Computed values

When gaseous NF3 (name: nitrogen trifluoride) is calculated with B2GP-PLYP-D3(BJ)//ωB97X-D3(BJ), the vertical IP is 13.59 eV.

We ran r2SCAN with half a core hole on an O atom (neighbours Ga at 1.83 Å (which has 4 O), Ga at 1.86 Å (3 O), Zn at 1.93 Å (4 O); 2.71 Å from the defect) at an O vacancy (charge 0; the missing O was bonded to 3 In and 1 Ga; nearest metals Ga at 1.8 Å, In at 2.0 Å, In at 2.4 Å, In at 2.5 Å and Ga at 3.5 Å) in non-crystalline In–Ga–Zn oxide with [In]:[Ga]:[Zn] = 2:1:2 (broadening of 1 eV, energy axis shifted so the ZnO peak matches experiment) (remark: such values missed their lab check; a learned potential made the glass) and found that its oxygen K-edge XAS onset (0.25 Mb cross-section threshold) is 532.21 eV, its center of gravity of the O K-edge absorption from 528 to 548 eV is 539.44 eV, its O K-edge XANES peak energy (peak 1 of 5) is 534.7 eV, its absorption peak position E_peak at the O K edge (peak 2 of 5) is 538.1 eV, its energy of the 3rd of 5 absorption maxima at the oxygen K edge is 540.1 eV and its location of the 4th of 5 maxima in the O K-edge absorption cross-section is 543.4 eV.

When the gas-phase reaction MoCp2 + HOSiH2OSiH2OH → MoH(OSiH2OSiH2OH)Cp2 (second reactant: a molecular model of a pair of neighbouring silanols; surface modeled: silica) is calculated with ωB97X-D3(BJ), the Hirshfeld charge at the Mo center of the product is 0.51 e.

We ran harmonic transition-state theory on RPBE//rev-vdW-DF2 on the reaction SiCl2F2* → SiClF2* + Cl* on Si-terminated NbSi2(10-12) and found that its base-10 logarithm of the per-site reverse rate constant in s⁻¹ at 300 °C and unit coverages is 2.4 and its log10 γ at 300 °C, γ = reaction probability per gas-surface collision is -11.7.

When tetragonal (P42/nmc) ZrO2 with In on 6.25% of the cation sites and compensating vacancies on 1.56% of the O sites (clamped to the polar phase's (111) plane at 0% biaxial strain, in its own lowest orientation, one quasi-random Zr30In2O63 cell) is calculated with r²SCAN (remark: not checked against measurements), the shortest pseudocubic lattice parameter is 5.098 angstrom, the middle pseudocubic lattice parameter is 5.104 angstrom and the largest of the three pseudocubic cell lengths is 5.229 angstrom.

We ran PBEsol on L12 Mg3In [Pm-3m] and found that its a-axis length is 4.4529 angstrom.

When boron incorporated on the silicon sublattice adjacent to an oxygen vacancy in alpha-quartz silicon dioxide [P3221] (charge-state-specific ground-state geometry) is calculated with DD-r2SCAN (remark: not checked against measurements), the lowest eigenvalue of the elastic dipole tensor in charge state +1, with the Fermi level at the VBM (positive for lattice expansion) is -7.4 eV, the middle principal elastic dipole moment at charge +1, Fermi level at VBM (sign convention: positive expands the crystal) is -3.1 eV and the elastic dipole tensor, max. principal value (q = +1, EF at VBM, > 0 for expansion) is 3.8 eV.

When the dissociation of adsorbed MoO2Cl2 into adsorbed MoO2Cl and Cl on O-covered, Si-terminated tetragonal MoSi2(112) (7.3 O nm⁻²) (A = 1.24 nm²) is calculated with harmonic transition-state theory on r2SCAN+rVV10//rev-vdW-DF2 (remark: the same calculation in rev-vdW-DF2 missed its lab check on clean surfaces' barriers; the surface itself rearranges; an adsorbed state may be short-lived; it may split as it lands; the layer has a lower arrangement that the search missed; may include a further rebuilding of the surface; may be too fast, as any rise to the separated fragments isn't counted), the log10(kf/s⁻¹) at 200 °C is 10.3, the log10(kf/s⁻¹) at 300 °C is 10.7 and the log10(kf/s⁻¹) at 400 °C is 11.0.

We ran r2SCAN + SOC on η-AuSn4 [Ccce] (crystal structure from r2SCAN, cell edges c, a, b in order of increasing length) and found that its ρ₀λ product along a (constant mean free path approximation) is 14.1 ×10⁻¹⁶ Ω m², its ρ₀λ product along b (constant mean free path approximation) is 16.2 ×10⁻¹⁶ Ω m², its ρ₀λ product along c (constant mean free path approximation) is 16.6 ×10⁻¹⁶ Ω m² and its ρλ product (constant mean free path, from the direction-averaged conductivity) is 15.5 ×10⁻¹⁶ Ω m².

When the gas-phase reaction Sn(allyl)Me3 → SnMe3 + allyl is calculated with r2SCAN-D4//PBE0-D3(BJ) (remark: not checked against measurements), the bond-breaking enthalpy at 298 K is 196.9 kJ mol⁻¹.

We ran r²SCAN on an O atom (bonded to 2 In and 1 Zn at 1.93 to 2.12 Å) in non-crystalline In–Ga–Zn oxide with [In]:[Ga]:[Zn] = 1:1:4 (defect-free, melt-quenched sample 1) (remark: such values missed their lab check; a learned potential made the glass) and found that its ¹⁷O C_Q is 4.60 MHz and its η (EFG) is 0.48.

When Zr migration by the interstitial mechanism in C [Fd-3m] (path: the lowest for long-range travel, charge 0) is calculated with r²SCAN (remark: depends on the cell's size; this method missed its lab check), the minimum eigenvalue of ΔPij = Pij(saddle) − ⟨Pij(ground state)⟩, averaged over orientations, P being the elastic dipole tensor (positive for expansion) is -30.9 eV, the middle eigenvalue of ΔP = P_saddle − ⟨P_ground state⟩, with ⟨ ⟩ the average over orientations (positive for lattice expansion) is -25.8 eV and the highest principal value of the activation elastic dipole tensor (saddle point minus orientation-averaged ground state, positive for expansion) is 49.2 eV.

When the etch reaction LaF3(s) + 2 Hacac(g) → LaF(acac)2(g) + 2 HF(g) of bulk solid phase of LaF3 [P-3c1] is calculated with RPBE//r2SCAN+rVV10 (remark: only r2SCAN+rVV10 has a lab check's verdict), the net reaction energy per atom removed is 2.15 eV.

We ran HSE06 on a vacancy of As beside a vacancy of As in free-standing monolayer arsenene (buckled honeycomb) (remark: depends on the cell's size; not checked against measurements) and found that its binding energy of the complex (neutral defects, energy cost of separating the pair) is 1.79 eV.

We ran rev-vdW-DF2 on the reaction acac* + NH3* → Hacac* + NH2* on Cu(111) (Hacac: acetylacetone (enol), acac: acetylacetonate) and found that its d(N–H) at the transition state for the bond being cleaved is 1.46 angstrom, its forming O-H bond distance at the TS is 1.12 angstrom, its transition-state imaginary-mode wavenumber with immobile slab atoms, sign dropped is 565 cm-1, its net Bader charge of the adsorbate at the transition state is -0.56 e and its change in forward activation energy on including zero-point energy is -0.12 eV.

When Cl on O's site in MgO [Fm-3m] (with the pure elements as reservoirs) is calculated with r2SCAN with HSE06 band edges (remark: not checked against measurements), the midgap formation energy is 4.51 eV and the stable charge state q at midgap EF is 1 e.

When an O atom (bonded to 1 Ga and 2 Zn; 2.55 Å from the defect) at an O vacancy holding one H (charge -1; as H on metal; the missing O was bonded to 2 Ga and 1 Zn; nearest metals Ga at 1.8 Å, Zn at 2.0 Å, Ga at 2.4 Å, Zn at 2.5 Å and Zn at 3.1 Å) in non-crystalline In–Ga–Zn oxide with [In]:[Ga]:[Zn] = 1:3:6 is calculated with LAK on r2SCAN geometries (remark: such values missed their lab check; a learned potential made the glass; it may ionize in a larger cell; metals trap two of the electrons, and in HSE06 such forms are almost never as stable as charge +1), the ¹⁷O C_Q is 4.67 MHz.

When carbon incorporated on the oxygen sublattice in monoclinic hafnium dioxide (charge -2, at a 4-fold site of O, C1 symmetry, atom: the defect's C, with 4 Hf as neighbours) is calculated with r²SCAN, the single-atom spring constant k_max along the stiffest direction with all other atoms clamped is 29.0 eV/Å², the intermediate principal value of the onsite force-constant tensor Φii (all other atoms clamped) is 21.3 eV/Å² and the lowest eigenvalue of the single-atom Hessian (all other atoms frozen) is 19.0 eV/Å².

When the dissociation step *CNC(CH3)(O)NC → *CH3C(O)NC + *CN on the (111) facet of Rh is calculated with RPBE//rev-vdW-DF2 (remark: not checked against measurements), the ΔE_rxn (species adsorbed separately) is -0.95 eV.

We ran ωB97X-D3(BJ) on gaseous AlMeBr2 (name: dibromo(methyl)aluminium) and found that its Al–C separation is 1.929 angstrom, its distance from the aluminum centre to a ligand bromine atom is 2.241 angstrom, its angle Br-Al-Br is 116 degrees and its Br-Al-C bond angle is 122 degrees.

We ran r2SCAN+rVV10//rev-vdW-DF2 on Al(EtCp) adsorbed on Al-terminated RuAl(100) (remark: the same calculation in rev-vdW-DF2 missed its lab check) and found that its adsorption energy E_ads (negative = bound) is -1.29 eV and its energy of formation from Al(s), CH4(g) and H2(g) is 7.75 eV.

When Mo (molybdenum) [Im-3m] (tensile axis ∥ [111], all other σij = 0) is calculated with r²SCAN (remark: past the first instability in r2SCAN), the effective elastic modulus of the slowest sound wave at tensile strain ε = 22.5% is 32.8 GPa.

We ran B2GP-PLYP-D3(BJ)//ωB97X-D3(BJ) on gaseous La(OMe)2 (name: dimethoxolanthanum) (remark: not checked against measurements) and found that its vertical IP is 4.95 eV, its adiabatic IP is 4.81 eV, its EA (vertical) is 0.61 eV, its EA_adiab is 0.62 eV and its anion vertical electron detachment energy (VEDE) is 0.67 eV.

We ran transition-state theory on optB88-vdW//r2SCAN+rVV10 on the reaction Ru(dmpd)2 → C14H21Ru* + H* (by C-H scission; Ru(dmpd)2 = bis(2,4-dimethylpentadienyl)ruthenium) on clean W(110) surface (1.13 nm² surface unit cell, gas-phase pressure of 10 Pa) (remark: r2SCAN+rVV10 missed its lab check on sticking probabilities; crowded by its periodic images; the adsorbed molecule has a nearly broken bond) and found that its log10 of the net rate per site in s⁻¹ at 150 °C, for this reaction in the absence of competing ones is 4.2, its log10 of the net rate per site in s⁻¹ at 250 °C, for this reaction in the absence of competing ones is 4.1, its log10 of the net rate per site in s⁻¹ at 350 °C, for this reaction in the absence of competing ones is 4.1 and its log10 of the net rate per site in s⁻¹ at 450 °C, for this reaction in the absence of competing ones is 4.1.

We ran ωB97M(2)//PBE0-D3(BJ) on the gas-phase reaction Ti(C5Me5)(NMe2)3 → Ti(C5Me5)H(NMe2)2 + MeN=CH2 (remark: not checked against measurements) and found that its enthalpy of activation at 298 K (one step) is 204.4 kJ mol⁻¹.

We ran r2SCAN-D4//PBE0-D3(BJ) on the gas-phase reaction Zn(NiPr2)2 → ZnH(NiPr2) + iPrN=CMe2 (remark: not checked against measurements) and found that its reaction enthalpy at 298 K is 87.3 kJ mol⁻¹.

When gaseous NEtMe2 (name: ethyldimethylamine) is calculated with binary-encounter-Bethe (BEB) theory on Hartree-Fock orbitals with an ωB97M-V threshold (remark: not checked against measurements), the electron energy at the peak of the ionisation cross section is 76 eV.

When an O atom (bonded to 2 Ga and 1 Zn; 3.26 Å from the defect) at interstitial H (charge +1; as a hydroxyl; nearest metals Zn at 2.4 Å, Zn at 2.5 Å, In at 2.7 Å, Ga at 3.5 Å and In at 3.6 Å) in amorphous InGaZnO4 with a low mass density of 5.24 g cm⁻³ is calculated with LAK on r2SCAN geometries (remark: such values missed their lab check; a learned potential made the glass), the ¹⁷O C_Q is 3.70 MHz.

When gaseous TeCl(NEtMe) (name: chloro(ethylmethylamido)tellurium) is calculated with ωB97X-D3(BJ), the zero point energy (ZPE) is 3.065 eV.

We ran rev-vdW-DF2 on the splitting of adsorbed SiCl into chlorine and silicon adatoms on the PtSi(011) face terminated by its silicon layer (axes chosen so that b < a < c) (remark: not checked against measurements) and found that its ΔE_rxn (species adsorbed separately) is -0.25 eV.

We ran HISS + transition-state theory with a kT/h prefactor on O vacancy in the vicinity of the a-In2O3/a-HfO2 interface (5.4 Å into the amorphous HfO2 from interface 1, total charge +2, reaction: H in the O vacancy + H on a nearby anion → the vacancy + H2) (remark: one path at one site in one model; an end point may not be fully relaxed; may include a change elsewhere in the stack; more than one step, with one saddle converged; not checked against measurements) and found that its order of magnitude, log10(k/s⁻¹), of the forward rate with zero-point vibrational energy correction at 125 °C is -3.3, its order of magnitude, log10(k/s⁻¹), of the forward rate with zero-point vibrational energy correction at 400 °C is 3.5, its log10 k_−1 (k_−1 in s⁻¹, reverse step, ZPE-corrected) at 125 °C is 8.1 and its log10 k_−1 (k_−1 in s⁻¹, reverse step, ZPE-corrected) at 400 °C is 10.3.

We ran ωB97M-V//ωB97X-D3(BJ) on the gas-phase dissociative electron attachment e⁻ + AlMe2(NiPr2) → AlMe(NiPr2) + CH3⁻ (remark: not checked against measurements) and found that its reaction threshold energy from thermochemistry at 0 K is 3.64 eV.